Computed values

At the r²SCAN level, KH [Fm$\bar{3}$m] shows a number of electrons in occupied 3p states per K atom of 6.0, a VBM-referenced center of mass of the occupied K 3p partial DOS of -12.86 eV, a number of electrons in occupied 1s states per H atom of 1.6 and a VBM-referenced center of mass of the occupied H 1s partial DOS of -0.31 eV.